Computed values

According to transition-state theory on r²SCAN+rVV10, the reaction Si-C + H2S → Si-SH + H-C of one molecule with one Si-C bond in Si36N22C28H54 model of a-SiCN:H at 39 at% H (single typical site: bond length 1.9 Å, Si under attack with 1 N and 3 C neighbors, departing C with 1 H and 3 Si neighbors and angles to the bond of 104°, 110° and 121°) (remark: not checked against measurements; the glass is a bond-switching model; no tunnelling or back reaction) has a log10 of the prefactor in s⁻¹ (including the zero-point term, 900 °C) of 13.4.

At the transition-state theory on r²SCAN+rVV10 level, the reaction Si-O + HCl → Si-Cl + H-O of one molecule with one Si-O bond in organosilicate glass (SiCOH) with CH3/Si = 2/3 (Si27C18O45H54 model) (a single typical 1.62 Å bond between the attacked Si (bound to 3 O, 1 C) and the leaving O (bound to 2 Si, bond angle 150°)) (remark: not checked against measurements; the glass is a bond-switching model; rough, as the saddle's unstable mode wasn't resolved; no tunnelling or back reaction) shows a log10 of the prefactor in s⁻¹ (including the zero-point term, 25 °C) of 10.6, a log10 of the rate constant in s⁻¹ (once the molecule is beside the bond, 400 °C) of -1.4, a log10 of the rate per bond in s⁻¹ (in equilibrium with the gas at 1 bar, 400 °C) of -5.6, a log10 of the prefactor in s⁻¹ (including the zero-point term, 400 °C) of 11.2, a log10 of the rate constant in s⁻¹ (once the molecule is beside the bond, 900 °C) of 4.2 and a log10 of the rate per bond in s⁻¹ (in equilibrium with the gas at 1 bar, 900 °C) of -1.0.